Simulation summary

According to PBEsol ΔSCF on r²SCAN+rVV10 geometries, a surface Hf atom (bonded to 6 O, and to Si of the adsorbate; 1.1 Å below the adsorbate-free surface's top heavy atom) beside the adsorbed product of the step SiCl3* → SiCl2* + Cl* (earlier: Si2Cl6 dissociates at its bond to SiCl3; SiCl3 = trichlorosilyl) on bare monoclinic HfO2(-111) (coverage 0.76 per nm²) (remark: its lab check passed, but had no case like this; its calibration, in a metal, may not carry over; the product may have lower forms; less sure for a transition metal in a compound) has an EB(Hf 4f7/2) (adsorbate-free surface E_vac = 0, calibrated to one experimental line) of 21.24 eV.